Calculated properties

gas-phase reaction of Cu(acac)2 with SiHCl₃ to form Cu(SiCl₃)(acac) and acetylacetone (Hacac), Hacac: acetylacetone (enol), acac: acetylacetonate by transition-state theory with Eckart tunneling on PBE0-D3(BJ)//ωB97X-D3(BJ) (remark: not checked against measurements) → log10 k_HPL at 100 °C (k in cm³/molecule/s) -30.0, log10 k_HPL at 200 °C (k in cm³/molecule/s) -26.8, log10 k_HPL at 300 °C (k in cm³/molecule/s) -24.8, log10 k_HPL at 400 °C (k in cm³/molecule/s) -23.3
formation of CrO₂(SiClF₂)Cl from CrO₂Cl₂ and SiF₂ via gas-phase insertion by transition-state theory with Eckart tunneling on CCSD(T)//ωB97X-D3(BJ) (remark: the same calculation in ωB97M-V missed its lab check on rates; may be far slower at low pressure; its basis overbinds saddles with such heavy atoms, so the barrier is probably too low) → log10 k_HPL at 100 °C (k in cm³/molecule/s) -16.5, log10 k_HPL at 200 °C (k in cm³/molecule/s) -16.0, log10 k_HPL at 300 °C (k in cm³/molecule/s) -15.7, log10 k_HPL at 400 °C (k in cm³/molecule/s) -15.4
homogeneous gas-phase protolytic reaction between Hf(OH)₃I and H₂O producing Hf(OH)₄ and HI by transition-state theory with Eckart tunneling on PW6B95-D3(BJ)//ωB97X-D3(BJ) (remark: the same calculation in ωB97M-V missed its lab check on rates) → log10 k_HPL at 100 °C (k in cm³/molecule/s) -16.8, log10 k_HPL at 200 °C (k in cm³/molecule/s) -16.1, log10 k_HPL at 300 °C (k in cm³/molecule/s) -15.5, log10 k_HPL at 400 °C (k in cm³/molecule/s) -15.1
the gas-phase abstraction Rh(acac)(cod) + CH3 → Rh(CH3C(O)CHC(CH2)O)(cod) + CH4, acac: acetylacetonate, cod: 1,5-cyclooctadiene by transition-state theory with Eckart tunneling on r2SCAN-D4//ωB97X-D3(BJ) (remark: not checked against measurements) → log10 k_HPL at 100 °C (k in cm³/molecule/s) -15.7, log10 k_HPL at 200 °C (k in cm³/molecule/s) -15.2, log10 k_HPL at 300 °C (k in cm³/molecule/s) -14.9, log10 k_HPL at 400 °C (k in cm³/molecule/s) -14.6
gas-phase abstraction Ni(Me-amd)2 + H → Ni(CH3NC(CH2)NCH3)(Me-amd) + H2, Me-amd: N,N'-dimethylacetamidinate by transition-state theory with Eckart tunneling on ωB97M-V//ωB97X-D3(BJ) (remark: not checked against measurements) → log10 k_HPL at 100 °C (k in cm³/molecule/s) -15.1, log10 k_HPL at 200 °C (k in cm³/molecule/s) -14.2, log10 k_HPL at 300 °C (k in cm³/molecule/s) -13.6, log10 k_HPL at 400 °C (k in cm³/molecule/s) -13.1
the gas-phase ligand exchange TaH3Cp2 + SiH2Cl2 → TaH2Cp2Cl + SiH3Cl by transition-state theory with Eckart tunneling on PW6B95-D3(BJ)//ωB97X-D3(BJ) (remark: not checked against measurements; part of the path wasn't followed, so the barrier may be higher) → log10 k_HPL at 100 °C (k in cm³/molecule/s) -23.6, log10 k_HPL at 200 °C (k in cm³/molecule/s) -21.8, log10 k_HPL at 300 °C (k in cm³/molecule/s) -20.5, log10 k_HPL at 400 °C (k in cm³/molecule/s) -19.6
homogeneous gas-phase protolytic reaction between GeH(OCH₃)₃ and CH₃OH producing Ge(OCH₃)₄ and H₂ by transition-state theory with Eckart tunneling on PBE0-D3(BJ)//ωB97X-D3(BJ) (remark: the same calculation in ωB97M-V missed its lab check on rates) → log10 k_HPL at 100 °C (k in cm³/molecule/s) -32.4, log10 k_HPL at 200 °C (k in cm³/molecule/s) -28.9, log10 k_HPL at 300 °C (k in cm³/molecule/s) -26.5, log10 k_HPL at 400 °C (k in cm³/molecule/s) -24.7
gas-phase reaction Co(acac)2 + NH₂ → Co(CH₃C(O)CHC(CH₂)O)(acac) + NH₃, acac: acetylacetonate by transition-state theory with Eckart tunneling on ωB97M-V//ωB97X-D3(BJ) (remark: not checked against measurements) → log10 k_HPL at 100 °C (k in cm³/molecule/s) -16.3, log10 k_HPL at 200 °C (k in cm³/molecule/s) -15.7, log10 k_HPL at 300 °C (k in cm³/molecule/s) -15.2, log10 k_HPL at 400 °C (k in cm³/molecule/s) -14.9
the gas-phase addition RuO4 + HF → RuO3(OH)F by transition-state theory with Eckart tunneling on CCSD(T)//ωB97X-D3(BJ) (remark: not checked against measurements; may be far slower at low pressure; its basis overbinds saddles with such heavy atoms, so the barrier is probably too low) → log10 k_HPL at 100 °C (k in cm³/molecule/s) -27.8, log10 k_HPL at 200 °C (k in cm³/molecule/s) -24.6, log10 k_HPL at 300 °C (k in cm³/molecule/s) -22.5, log10 k_HPL at 400 °C (k in cm³/molecule/s) -20.9
gas-phase ligand exchange Hf(N(CH3)2)3Cp + SiH2Cl2 → Hf(N(CH3)2)2CpCl + SiH2ClN(CH3)2 by transition-state theory with Eckart tunneling on PW6B95-D3(BJ)//ωB97X-D3(BJ) (remark: not checked against measurements; overstated, as the saddle lies below the reactants) → log10 k_HPL at 100 °C (k in cm³/molecule/s) -16.5, log10 k_HPL at 200 °C (k in cm³/molecule/s) -16.8, log10 k_HPL at 300 °C (k in cm³/molecule/s) -16.8, log10 k_HPL at 400 °C (k in cm³/molecule/s) -16.9
the gas-phase abstraction Ru(CH2CHCH2)2(cod) + CH3 → Ru(cyclo[CH2CH2CHCHCH2CHCHCH])(CH2CHCH2)2 + CH4, cod: 1,5-cyclooctadiene by transition-state theory with Eckart tunneling on PBE0-D3(BJ)//ωB97X-D3(BJ) (remark: not checked against measurements) → log10 k_HPL at 100 °C (k in cm³/molecule/s) -15.2, log10 k_HPL at 200 °C (k in cm³/molecule/s) -14.8, log10 k_HPL at 300 °C (k in cm³/molecule/s) -14.5, log10 k_HPL at 400 °C (k in cm³/molecule/s) -14.3
the gas-phase ligand exchange Ti(N(CH3)2)2Cl2 + Si2H6 → TiH(N(CH3)2)Cl2 + CH3N(CH3)SiH2SiH3 by transition-state theory with Eckart tunneling on ωB97M-V//ωB97X-D3(BJ) (remark: not checked against measurements) → log10 k_HPL at 100 °C (k in cm³/molecule/s) -23.7, log10 k_HPL at 200 °C (k in cm³/molecule/s) -22.0, log10 k_HPL at 300 °C (k in cm³/molecule/s) -20.9, log10 k_HPL at 400 °C (k in cm³/molecule/s) -20.1
the gas-phase protolysis TiCl2F2 + HF → TiClF3 + HCl by transition-state theory with Eckart tunneling on PW6B95-D3(BJ)//ωB97X-D3(BJ) (remark: the same calculation in ωB97M-V missed its lab check on rates) → log10 k_HPL at 100 °C (k in cm³/molecule/s) -17.3, log10 k_HPL at 200 °C (k in cm³/molecule/s) -16.4, log10 k_HPL at 300 °C (k in cm³/molecule/s) -15.8, log10 k_HPL at 400 °C (k in cm³/molecule/s) -15.4
ligand-exchange pathway from RuH₂(O)F₂ + SiH₄ to RuH₃(O)F + SiH₃F in the gas phase by transition-state theory with Eckart tunneling on PBE0-D3(BJ)//ωB97X-D3(BJ) (remark: not checked against measurements; a species has a lower, rearranged form) → log10 k_HPL at 100 °C (k in cm³/molecule/s) -17.4, log10 k_HPL at 200 °C (k in cm³/molecule/s) -16.5, log10 k_HPL at 300 °C (k in cm³/molecule/s) -16.0, log10 k_HPL at 400 °C (k in cm³/molecule/s) -15.5
the gas-phase ligand exchange MoOF4 + TiCl4 → MoOClF3 + TiCl3F by transition-state theory with Eckart tunneling on ωB97M-V//ωB97X-D3(BJ) (remark: not checked against measurements; part of the path wasn't followed, so the barrier may be higher) → log10 k_HPL at 100 °C (k in cm³/molecule/s) -17.5, log10 k_HPL at 200 °C (k in cm³/molecule/s) -16.8, log10 k_HPL at 300 °C (k in cm³/molecule/s) -16.4, log10 k_HPL at 400 °C (k in cm³/molecule/s) -16.1
vapor-phase oxidative addition (OA) step PtCl₂(CO) + H₂S → PtH(SH)Cl₂(CO) by transition-state theory with Eckart tunneling on r2SCAN-D4//ωB97X-D3(BJ) (remark: the same calculation in ωB97M-V missed its lab check on rates; overstated, as the saddle lies below the reactants; may be far slower at low pressure; the pair may be trapped as a complex) → log10 k_HPL at 100 °C (k in cm³/molecule/s) -9.7, log10 k_HPL at 200 °C (k in cm³/molecule/s) -10.2, log10 k_HPL at 300 °C (k in cm³/molecule/s) -10.7, log10 k_HPL at 400 °C (k in cm³/molecule/s) -11.1
homogeneous gas-phase protolytic reaction between WO(NH₂)₂Cl₂ and NH₃ producing WO(NH₂)₃Cl and HCl by transition-state theory with Eckart tunneling on ωB97M-V//ωB97X-D3(BJ) (remark: this method missed its lab check on rates) → log10 k_HPL at 100 °C (k in cm³/molecule/s) -18.8, log10 k_HPL at 200 °C (k in cm³/molecule/s) -17.7, log10 k_HPL at 300 °C (k in cm³/molecule/s) -16.9, log10 k_HPL at 400 °C (k in cm³/molecule/s) -16.4
homogeneous gas-phase protolytic reaction between SiH₂Cl₂ and CH₃SH producing SiH₂ClSCH₃ and HCl by transition-state theory with Eckart tunneling on ωB97M-V//ωB97X-D3(BJ) (remark: this method missed its lab check on rates; part of the path wasn't followed, so the barrier may be higher) → log10 k_HPL at 100 °C (k in cm³/molecule/s) -28.3, log10 k_HPL at 200 °C (k in cm³/molecule/s) -25.3, log10 k_HPL at 300 °C (k in cm³/molecule/s) -23.3, log10 k_HPL at 400 °C (k in cm³/molecule/s) -21.9
homogeneous gas-phase protolytic reaction between SiI₃CH₃ and HI producing SiI₄ and CH₄ by transition-state theory with Eckart tunneling on PW6B95-D3(BJ)//ωB97X-D3(BJ) (remark: the same calculation in ωB97M-V missed its lab check on rates) → log10 k_HPL at 100 °C (k in cm³/molecule/s) -42.4, log10 k_HPL at 200 °C (k in cm³/molecule/s) -36.3, log10 k_HPL at 300 °C (k in cm³/molecule/s) -32.4, log10 k_HPL at 400 °C (k in cm³/molecule/s) -29.6
the gas-phase protolysis Ru(NH2)2F3 + NH3 → Ru(NH2)3F2 + HF by transition-state theory with Eckart tunneling on r2SCAN-D4//ωB97X-D3(BJ) (remark: the same calculation in ωB97M-V missed its lab check on rates) → log10 k_HPL at 100 °C (k in cm³/molecule/s) -13.5, log10 k_HPL at 200 °C (k in cm³/molecule/s) -13.5, log10 k_HPL at 300 °C (k in cm³/molecule/s) -13.5, log10 k_HPL at 400 °C (k in cm³/molecule/s) -13.4
vapor-phase oxidative addition (OA) step RhCl₃ + HBr → RhHBrCl₃ by transition-state theory with Eckart tunneling on r2SCAN-D4//ωB97X-D3(BJ) (remark: the same calculation in ωB97M-V missed its lab check on rates; a ground state's spin is unsure; needs a change of spin, so may be far slower; may be far slower at low pressure; a path in another spin may be far faster) → base-10 logarithm of the bimolecular rate constant in cm³ molecule⁻¹ s⁻¹ for the triplet path at 100 °C in the high-pressure limit -16.7, base-10 logarithm of the bimolecular rate constant in cm³ molecule⁻¹ s⁻¹ for the triplet path at 200 °C in the high-pressure limit -15.8, base-10 logarithm of the bimolecular rate constant in cm³ molecule⁻¹ s⁻¹ for the triplet path at 300 °C in the high-pressure limit -15.1, base-10 logarithm of the bimolecular rate constant in cm³ molecule⁻¹ s⁻¹ for the triplet path at 400 °C in the high-pressure limit -14.6
gas-phase oxidative addition Cu(hfac) + SiH2Cl2 → Cu(SiH2Cl)(hfac)Cl, hfac: hexafluoroacetylacetonate by transition-state theory with Eckart tunneling on r2SCAN-D4//ωB97X-D3(BJ) (remark: the same calculation in ωB97M-V missed its lab check on rates; needs a change of spin, so may be far slower; may be far slower at low pressure; a path in another spin may be far faster) → base-10 logarithm of the bimolecular rate constant in cm³ molecule⁻¹ s⁻¹ for the triplet path at 100 °C in the high-pressure limit -30.9, base-10 logarithm of the bimolecular rate constant in cm³ molecule⁻¹ s⁻¹ for the triplet path at 200 °C in the high-pressure limit -27.3, base-10 logarithm of the bimolecular rate constant in cm³ molecule⁻¹ s⁻¹ for the triplet path at 300 °C in the high-pressure limit -25.0, base-10 logarithm of the bimolecular rate constant in cm³ molecule⁻¹ s⁻¹ for the triplet path at 400 °C in the high-pressure limit -23.4
gas-phase protolysis Ta((CH3)3CN)(N(CH3)2)3 + (CH3)3CNH2 → Ta((CH3)3CNH)((CH3)3CN)(N(CH3)2)2 + HN(CH3)2 by transition-state theory with Eckart tunneling on PBE0-D3(BJ)//ωB97X-D3(BJ) (remark: the same calculation in ωB97M-V missed its lab check on rates) → log10 k_HPL at 100 °C (k in cm³/molecule/s) -17.5, log10 k_HPL at 200 °C (k in cm³/molecule/s) -17.3, log10 k_HPL at 300 °C (k in cm³/molecule/s) -17.1, log10 k_HPL at 400 °C (k in cm³/molecule/s) -16.9
homogeneous gas-phase protolytic reaction between GeH₄ and (CH₃)₂NNH₂ producing GeH₃NHN(CH₃)₂ and H₂ by transition-state theory with Eckart tunneling on PW6B95-D3(BJ)//ωB97X-D3(BJ) (remark: the same calculation in ωB97M-V missed its lab check on rates) → log10 k_HPL at 100 °C (k in cm³/molecule/s) -41.5, log10 k_HPL at 200 °C (k in cm³/molecule/s) -35.6, log10 k_HPL at 300 °C (k in cm³/molecule/s) -31.8, log10 k_HPL at 400 °C (k in cm³/molecule/s) -29.0
ligand-exchange pathway from SiH₂I₂ + SnCl₄ to SiHClI₂ + SnHCl₃ in the gas phase by transition-state theory with Eckart tunneling on PBE0-D3(BJ)//ωB97X-D3(BJ) (remark: not checked against measurements) → log10 k_HPL at 100 °C (k in cm³/molecule/s) -30.4, log10 k_HPL at 200 °C (k in cm³/molecule/s) -27.3, log10 k_HPL at 300 °C (k in cm³/molecule/s) -25.3, log10 k_HPL at 400 °C (k in cm³/molecule/s) -23.8
gas-phase abstraction Hf(N(CH3)2)3Cp + CH3 → Hf(CH3NCH2)(N(CH3)2)2Cp + CH4 by transition-state theory with Eckart tunneling on ωB97M-V//ωB97X-D3(BJ) (remark: not checked against measurements) → log10 k_HPL at 100 °C (k in cm³/molecule/s) -17.8, log10 k_HPL at 200 °C (k in cm³/molecule/s) -16.9, log10 k_HPL at 300 °C (k in cm³/molecule/s) -16.3, log10 k_HPL at 400 °C (k in cm³/molecule/s) -15.9
homogeneous gas-phase protolytic reaction between RhCl₃ and PH₃ producing Rh(PH₂)Cl₂ and HCl by transition-state theory with Eckart tunneling on PBE0-D3(BJ)//ωB97X-D3(BJ) (remark: the same calculation in ωB97M-V missed its lab check on rates; in ωB97M-V at 300 °C it's limited by collisions, so only an upper bound; a ground state's spin is unsure; needs a change of spin, so may be far slower; overstated, as the saddle lies below the reactants) → log10(k_∞/cm³ molecule⁻¹ s⁻¹) at 100 °C on the singlet surface -9.4, log10(k_∞/cm³ molecule⁻¹ s⁻¹) at 200 °C on the singlet surface -9.3, log10(k_∞/cm³ molecule⁻¹ s⁻¹) at 300 °C on the singlet surface -9.3, log10(k_∞/cm³ molecule⁻¹ s⁻¹) at 400 °C on the singlet surface -9.3
ligand-exchange pathway from HfH₂F₂ + SiH₄ to HfH₃F + SiH₃F in the gas phase by transition-state theory with Eckart tunneling on ωB97M-V//ωB97X-D3(BJ) (remark: not checked against measurements) → log10 k_HPL at 100 °C (k in cm³/molecule/s) -28.0, log10 k_HPL at 200 °C (k in cm³/molecule/s) -24.9, log10 k_HPL at 300 °C (k in cm³/molecule/s) -22.9, log10 k_HPL at 400 °C (k in cm³/molecule/s) -21.4
gas-phase abstraction pathway from CoH(PF₃)₄ + Cl to Co(PF₃)₄ + HCl by transition-state theory with Eckart tunneling on PW6B95-D3(BJ)//ωB97X-D3(BJ) (ωB97X-V for some structures) (remark: not checked against measurements; in ωB97M-V at 300 °C it's limited by collisions, so only an upper bound; overstated, as the saddle lies below the reactants) → log10 k_HPL at 100 °C (k in cm³/molecule/s) -9.4, log10 k_HPL at 200 °C (k in cm³/molecule/s) -9.4, log10 k_HPL at 300 °C (k in cm³/molecule/s) -9.3, log10 k_HPL at 400 °C (k in cm³/molecule/s) -9.3
gas-phase conversion of the N,N'-dimethylacetamidinate complex Ir(Me-amd)(CO) to IrH(Me-amd)(CH₃)(CO) by oxidative addition of CH₄, Me-amd: N,N'-dimethylacetamidinate by transition-state theory with Eckart tunneling on PBE0-D3(BJ)//ωB97X-D3(BJ) (remark: the same calculation in ωB97M-V missed its lab check on rates; in ωB97M-V at 300 °C it's limited by collisions, so only an upper bound; overstated, as the saddle lies below the reactants; may be far slower at low pressure) → log10 k_HPL at 100 °C (k in cm³/molecule/s) -9.2, log10 k_HPL at 200 °C (k in cm³/molecule/s) -9.2, log10 k_HPL at 300 °C (k in cm³/molecule/s) -9.2, log10 k_HPL at 400 °C (k in cm³/molecule/s) -9.1
bimolecular gas-phase abstraction step CH₃ + RuF₅ → CH₃F + RuF₄ by transition-state theory with Eckart tunneling on ωB97M-V//ωB97X-D3(BJ) (remark: not checked against measurements; overstated, as the saddle lies below the reactants) → log10 k_HPL at 100 °C (k in cm³/molecule/s) -9.3, log10 k_HPL at 200 °C (k in cm³/molecule/s) -9.7, log10 k_HPL at 300 °C (k in cm³/molecule/s) -10.1, log10 k_HPL at 400 °C (k in cm³/molecule/s) -10.5
gas-phase reaction Hf(MeCp)2(CH3)2 + cyclo[NHSiH2NHSiH2] → Hf(NHSiH2NHSiH2CH3)(MeCp)2(CH3), second reactant: a molecular model of a silazane ring of two Si; surface modeled: silicon nitride by transition-state theory with Eckart tunneling on ωB97M-V//ωB97X-D3(BJ) (remark: not checked against measurements; a structure keeps a stray imaginary mode) → log10 k_HPL at 100 °C (k in cm³/molecule/s) -24.6, log10 k_HPL at 200 °C (k in cm³/molecule/s) -23.1, log10 k_HPL at 300 °C (k in cm³/molecule/s) -22.1, log10 k_HPL at 400 °C (k in cm³/molecule/s) -21.4